* periclase (magnesia), tin substitutional on magnesium, BTE-RTA at 300 K, neutral defect density of 1e20 cm^-3: r2SCAN + T-matrix and Boltzmann transport (remark: this method missed its lab check) phonon frequency f_50 at 50% of the accumulated κ_ph 6.3 THz, MFP below which phonons contribute 50% of the lattice thermal conductivity 22 nm